DFT results

According to transition-state theory on r2SCAN+rVV10, bis(ethylcyclopentadienyl)ruthenium adsorbed on a full inhibitor layer of butanethiol (bound by BuSH + OH* → C4H9S* + H2O; 5.2 per nm²), less one molecule per cell, on amorphous InGaZnO$_4$ with 6.9 OH per 100 Å² of surface (in-plane cell area 1.16 nm²) (remark: not checked against measurements; one patch of a glass that a learned potential made; the slab has a lower form; with estimated vibrations) has a Arrhenius activation energy of molecular desorption (250 °C) of 0.59 eV, a log10 of the prefactor of molecular desorption in s⁻¹ (250 °C) of 18.2, a log10 of the rate constant of molecular desorption in s⁻¹ (150 °C) of 11.2 and a log10 of the rate constant of molecular desorption in s⁻¹ (250 °C) of 12.6.
At the r2SCAN on r2SCAN+rVV10 geometries level, a C atom (in C2F3O2; bonded to 2 O and C) of the adsorbed product of the step OH* + CF3COOH → O2CCF3* + H2O on hydroxylated MgO(111), with 13.1 bridging OH per nm² (coverage 1.09 per nm²) (remark: the product may have lower forms) shows a Bader charge of C (ground state) of 1.81 e.
According to harmonic transition-state theory on optB88-vdW//rev-vdW-DF2, the reaction MoCp2Cl2* + BH2* → MoCp2Cl* + BH2Cl* on Mo(110) (remark: the same calculation in rev-vdW-DF2 missed its lab check on barriers; the barrier may be far too high, as the path may not begin at the reactant's lowest pose) has a log10 of the forward rate constant in s⁻¹ (200 °C, per site at unit coverages) of -5.8, a log10 of the forward rate constant in s⁻¹ (300 °C, per site at unit coverages) of -2.5, a log10 of the forward rate constant in s⁻¹ (400 °C, per site at unit coverages) of -0.3 and a log10 of the backward rate constant in s⁻¹ (300 °C, per site at unit coverages) of -20.5.
According to r²SCAN, Te substituting for Cu at the Σ5 (210)[001] symmetric tilt grain boundary in fcc Cu (one Te atom per 0.14 nm² of boundary, pulled along its normal at 0 K with the lateral lattice held, 30-site bicrystal 3.6 Å across at its narrowest with boundaries 12 Å apart, strain counted from the clean bicrystal's length) (remark: not fully relaxed) has a radius of the largest void, to the nearest nucleus (at 21% strain) of 2.7 Å and a largest lateral slip between neighbouring atoms (at 21% strain) of 4.2 Å.
At the r²SCAN level, the Σ3 (441)/(225)[1$\bar{1}$0] asymmetric tilt grain boundary in fcc Ir shows a shortest Ir-Ir distance of 2.61 Å.
At the HSE06-D3(BJ)//r2SCAN+rVV10 level, a neutral O atom on N's site in 2×2 In adatom structure of clean InN(0001) (in-plane supercell area 1.30 nm²) (remark: r2SCAN+rVV10 missed its lab check; the polar slab has an unscreened field) shows a segregation energy from the sixth atomic layer to the second atomic layer (negative if favourable) of -0.97 eV and a segregation energy from the sixth atomic layer to the fourth atomic layer (negative if favourable) of -0.19 eV.
According to r2SCAN+rVV10, the reaction AlCl3(PMe3)* + PMe3(g) → AlCl3(PMe3)2* at a top Al atom (originally bonded to 3 O) on clean (0001)-oriented α-Al$_2$O$_3$ slab (1.37 nm² slab cell) (remark: not checked against measurements; a state may be metastable) has a reaction energy of the ligand's uptake of -0.28 eV.
According to rev-vdW-DF2//r2SCAN+rVV10, an inhibitor layer of bis(dimethylamino)dimethylsilane (bound by SiMe2(NMe2)2 + H* → SiC4H12N* + C2H7N) on hydroxylated monoclinic ZrO2(-111), with 4.5 bridging OH per nm² (1.33 nm² cell) (remark: r2SCAN+rVV10 missed its lab check on layers' densities and losses) has a saturation coverage (until sites run out or further molecules gain over 0.5 eV less than the first) of 2.3 molecules per nm².
According to harmonic transition-state theory on RPBE//rev-vdW-DF2, CH$_2$C(CH$_2$)NH_ad → CH$_2$C(CH$_2$)N_ad + H_ad on δ-Ni$_2$Si (100) (Ni-terminated, axes b < a < c) has a log10 of the forward rate constant in s⁻¹ (200 °C) of 0.8, a log10 of the forward rate constant in s⁻¹ (300 °C) of 2.9, a log10 of the forward rate constant in s⁻¹ (400 °C) of 4.4 and a log10 of the backward rate constant in s⁻¹ (300 °C, per site at unit coverages) of 4.6.
According to rev-vdW-DF2, the reaction Ta(CH3)2(NH3)Cl2* → Ta(CH3)2(NH2)Cl2* + H* on N-terminated ε-TaN(10-11) (remark: this method missed its lab check; further bonds break past the saddle) has an activation barrier from the adsorbed reactant of 0.97 eV.
At the RPBE-D3//r2SCAN+rVV10 level, Me2O adsorbed on α-cristobalite SiO2(101) with 4.9 single silanols per nm² (adsorbed as the whole molecule, 0.61 per square nanometre) (remark: the same calculation in r2SCAN+rVV10 missed its lab check) shows an adsorption energy (negative if bound) of -0.56 eV.
At the LAK ΔSCF on r2SCAN geometries level, an O atom (neighbours In at 2.18 Å (which has 5 O), In at 2.22 Å (5 O), In at 2.36 Å (6 O), In at 2.39 Å (5 O); 2.61 Å from the defect) at an O vacancy holding one H (charge +1; as H on metal; the missing O was bonded to 3 In and 1 Ga; nearest metals Ga at 2.0 Å, In at 2.3 Å, In at 2.4 Å, In at 2.5 Å and In at 2.9 Å) in amorphous In-Ga-Zn-O (In:Ga:Zn = 3:1:1) (remark: not checked against measurements; a learned potential made the glass; without the cell's charged background, about 0.2 eV higher per unit of positive charge) shows a core-level O 1s binding-energy shift (relative to its element's mean in the defect-free film) of -0.26 eV.
According to r2SCAN+rVV10//rev-vdW-DF2, Cu(C5H7O2)2(cr) (molecular crystal, space group P21/c, Z = 2 in the primitive cell) (remark: the same calculation in rev-vdW-DF2 missed its lab check on differences between like compounds) has a static sublimation energy (no vibrations) of 141.9 kJ/mol and a sublimation enthalpy at 298 K of 137.6 kJ/mol.
According to PBE0-D3(BJ), the gas-phase reaction PHCl2 → PCl2 + H has a P-H distance to the leaving ligand in the reactant of 1.421 Å, a total Wiberg-Mayer bond order to the leaving ligand of 0.95, a relaxed force constant of the bond that breaks of 324 N/m, a Bader charge on the leaving ligand in the reactant of -0.50 e and an electronic dissociation energy to unrelaxed fragments of 307 kJ/mol.
According to LAK ΔSCF on r2SCAN geometries, an O atom (of a hydroxyl; neighbours Ga at 1.83 Å (which has 4 O), Zn at 2.19 Å (3 O); H at 0.979 Å; 0.98 Å from the defect) at interstitial H (charge -1; as a hydroxyl; nearest metals Ga at 2.3 Å, Zn at 2.5 Å, Ga at 2.8 Å, Zn at 2.8 Å and Ga at 2.9 Å) in amorphous In-Ga-Zn oxide (In:Ga:Zn = 1:3:2) (remark: a learned potential made the glass; metals trap two of the electrons, and in HSE06 such forms are almost never as stable as charge +1; without the cell's charged background, about 0.2 eV higher per unit of positive charge) has a core-level O 1s binding-energy shift (relative to its element's mean in the defect-free film) of 1.35 eV.
According to r2SCAN+rVV10, amorphous HfO2 with 6.7 OH per nm², after replacing 6.7 OH per nm² by F (1.20 nm² cell) (remark: a rebuilt layer, which a real surface needn't reach; one patch of a glass that a learned potential made) has a mean Bader charge before the modification (surface Hf bonded to 1 F of the added atoms) of 2.71 e, a mean Bader charge after the modification (surface Hf bonded to 1 F of the added atoms) of 2.72 e, a mean length of the intact back bonds to O before the modification (surface Hf bonded to 1 F of the added atoms) of 2.149 Å and a mean length of the intact back bonds to O after the modification (surface Hf bonded to 1 F of the added atoms) of 2.136 Å.
At the ωB97X-D3(BJ) level, the entrance-channel complex of the gas-phase TaF$_5$ + SiH$_2$Cl$_2$ → TaHF$_4$ + SiHCl$_2$F exchange reaction (2S+1 = 1) shows an entropy at 298 K and 1 bar relative to the separated reactants of -147.8 J/(mol K), a Ta-Cl distance (additional bond between the two reactants) of 2.73 Å, a Ta-Cl Mayer bond order (additional bond between the two reactants) of 0.31 and a total Hirshfeld charge on the first reactant's atoms of -0.19 e.
According to rev-vdW-DF2, the reaction cyclo[CH2CH2CH2CH2CH]* → cyclo[CH2CH2CH2CHCH]* + H* on Si-terminated ZrSi2(021) (axes c < a < b) has a C-H distance in the transition state (breaking bond) of 1.83 Å, a magnitude of the transition state's imaginary frequency (rigid slab) of 461 cm-1, a net Bader charge on the adsorbate in the transition state of -1.32 e and a zero-point correction to the forward barrier of -0.20 eV.
According to r2SCAN-D4/SMD//B3LYP-D4 with no outer waters, the aqueous conversion of [Ga(NH2OH)(OH)(H2O)4]²⁺ (octahedral, singlet, ligand bound by 1 O on N, protonated at amine N) to [Ga(NH2OH)(OH)(H2O)3]²⁺ (trigonal bipyramidal, singlet, ligand bound by 1 O on N, protonated at amine N) (balanced by liquid water; ligand, in any protonation state: hydroxylamine) (remark: not checked against measurements) has a standard Gibbs energy change at 25 °C of 29.4 kJ/mol.
At the harmonic transition-state theory on optB88-vdW//rev-vdW-DF2 level, the SiCl$_2$I$_2$* → SiCl$_2$I* + I* step on the Si-terminated RhSi(011) slab (MnP prototype, axes b < a < c) (remark: the same calculation in rev-vdW-DF2 missed its lab check on barriers) shows a log10 of the forward rate constant in s⁻¹ (200 °C) of 11.2, a log10 of the forward rate constant in s⁻¹ (300 °C) of 11.4, a log10 of the forward rate constant in s⁻¹ (400 °C) of 11.6, a log10 of the backward rate constant in s⁻¹ (300 °C, per site at unit coverages) of -0.8 and a log10 of the reaction probability per collision from the gas (300 °C) of 0.0.
At the HSE06 level, a Si dangling bond (backed by two Si and one O) near the interface of SiO2 on Si0.75Ge0.25(001) strained to Si (0.7 Å into the Si0.75Ge0.25 from interface 2, total charge 0, reaction: Si• + H2 → Si-H + H) (remark: one path at one site in one model; the released atom ends up bonded, not free; this method missed its lab check) shows a forward barrier of 0.47 eV, a reverse barrier of 0.48 eV and a reaction energy (final less initial state) of -0.01 eV.
According to rev-vdW-DF2//r2SCAN+rVV10, the removal of one surface atom as Ag(g) on Ag(100) surface carrying 0.8 adsorbed chlorine atoms per nm², with no termination before adsorption (1.33 nm² slab cell) (remark: not checked against measurements; an upper bound) has a removal energy (at the easiest site found, with any ligands taken from the surface) of 3.10 eV.
At the r2SCAN+rVV10 level, ferroelectric orthorhombic (Pca2_1) Hf$_{0.5}$Zr$_{0.5}$O$_2$(001) sandwiched between short-circuited Si-terminated WSi$_2$(001) electrodes (8 cation planes thick, ordered alloy, tetragonal WSi2 strained to fit the film, abrupt single-domain model, polarization counted from cubic fluorite, planes counted from the interface that the polarization points away from) (remark: not checked against measurements) shows a mean cation Bader charge in cation plane 7 of 2.66 e and a mean cation Bader charge in cation plane 8 of 2.40 e.
According to scalar-relativistic LDA, an isolated pair of neutral Na and Cr atoms (lowest electronic state found, relative to the separate atoms) (remark: not checked against measurements) has an interaction energy (1 Å apart) of 54.55 eV, an interaction energy (1.1 Å apart) of 35.27 eV, an interaction energy (1.2 Å apart) of 23.07 eV, an interaction energy (1.3 Å apart) of 14.88 eV, an interaction energy (1.4 Å apart) of 9.711 eV and an interaction energy (1.5 Å apart) of 6.406 eV.
According to unimolecular rate theory on PBE0-D3(BJ), gaseous SiBr2 (10 Pa in 100 Pa of N2) (remark: the same calculation in ωB97M-V missed its lab check on main-group rates) has a log10 of an upper bound on the total one-step unimolecular decomposition rate in s⁻¹ (100 °C) of -39.7, a log10 of an upper bound on the total one-step unimolecular decomposition rate in s⁻¹ (200 °C) of -29.3, a log10 of an upper bound on the total one-step unimolecular decomposition rate in s⁻¹ (300 °C) of -22.6 and a log10 of an upper bound on the total one-step unimolecular decomposition rate in s⁻¹ (400 °C) of -17.9.
At the transition-state theory on RPBE//r2SCAN+rVV10 level, the reaction Ge2H6(g) + H* → GeH3* + GeH4(g) (exchange with a surface group; the molecule's Ge atom gives one of its own H atoms to the leaving group, and takes the surface's) at a surface Si atom on H-terminated Si(001)-(2×1) under +3.0% in-plane strain (in-plane supercell area 2.51 nm²) (remark: not checked against measurements) shows a log10 of the rate of crossing the barrier in s⁻¹ (from the gas at 1 Torr, per free site, 400 °C) of -9.7, a log10 of the rate of crossing the barrier in s⁻¹ (from the gas at 1 Torr, per free site, 600 °C) of -6.7, a log10 of the rate of crossing the barrier in s⁻¹ (from the gas at 1 Torr, per free site, 800 °C) of -4.7 and a log10 of the rate of crossing the barrier in s⁻¹ (from the gas at 1 Torr, per free site, 1000 °C) of -3.4.
According to RPBE, Si substitution for Ni at the (101) TB in MnP-type NiSi (1 antisite/1.01 nm²) (remark: not checked against measurements; the antisite atom relaxes over 1 Å off that site) has a segregation energy from a substitutional site in bulk NiSi (negative if bound) (most stable site) of -1.59 eV.
At the r²SCAN level, antisite platinum on the aluminum sublattice (PtAl) in Pt$_2$Al$_3$ intermetallic (P$\bar{3}$m1, No. 164) (Wyckoff multiplicity 2, site symmetry 3m.) shows a relaxation volume (135-site supercell) of 2.8 Å³ and a Bader charge of the antisite Pt atom of -1.13 e.
At the PBEsol + Boltzmann transport with a constant mean free path level, BaMo3Se3 (P63/m) (r2SCAN structure) (remark: not checked against measurements) shows a transverse orbital magnetoresistance Δρ/ρ (averaged over three axes, with field times mean free path at 100 T nm) of 2.7 %, a transverse orbital magnetoresistance Δρ/ρ (averaged over three axes, with field times mean free path at 1000 T nm) of 59 %, a longitudinal orbital magnetoresistance Δρ/ρ (averaged over three axes, with field times mean free path at 100 T nm) of 1.3 % and a longitudinal orbital magnetoresistance Δρ/ρ (averaged over three axes, with field times mean free path at 1000 T nm) of 23 %.
At the r2SCAN-D4/SMD//B3LYP-D4 level, the Si–N bond-breaking reaction between OH⁻ and a cluster mimicking silicon nitride (Si(NH$_2$)$_2$F-NHSiH$_3$) under aqueous conditions (4 added explicit waters, c(etchant) = 1 mol/L, along the associative path) (remark: this method missed its lab check) shows a Gibbs energy of the reactant complex relative to the separated reactants (25 °C) of 18.7 kJ/mol, a Gibbs energy of the first transition state relative to the separated reactants (Si-O forms, 25 °C) of 47.4 kJ/mol, a Gibbs energy of the first intermediate relative to the separated reactants (adduct, 25 °C) of -14.6 kJ/mol, a Gibbs energy of the second transition state relative to the separated reactants (H transfer, 25 °C) of 11.8 kJ/mol, a Gibbs energy of the second intermediate relative to the separated reactants (adduct, 25 °C) of 15.1 kJ/mol and a Gibbs energy of the product complex relative to the separated reactants (25 °C) of -37.4 kJ/mol.
At the B3LYP-D4/C-PCM level, the fourth transition state in the aqueous cleavage of the Si-O bond of SiF3-OSi(NH2)3 (a cluster model of silicon oxynitride) by HF (3 further explicit waters, etchant at 1 mol/L, associative path; at this point: H transfer) shows a Si-O distance (bond to the leaving group) of 1.890 Å and a magnitude of the imaginary frequency of 406 cm-1.
According to r2SCAN + Boltzmann transport, hcp Ru(11-20) roughened by a compact island of about half a monolayer of its own atoms (A = 80 Å² per surface cell) (remark: this method missed its lab check) has a diffuseness 1 - p of electron scattering (share of drift momentum lost, 0 if specular) of 0.765, an added resistivity times thickness per surface of a thick film (averaged over current directions) of 5.89 μΩ cm nm, an added resistivity times thickness per surface of a thick film (current along [0001]) of 3.46 μΩ cm nm and an added resistivity times thickness per surface of a thick film (current along [1-100]) of 8.33 μΩ cm nm.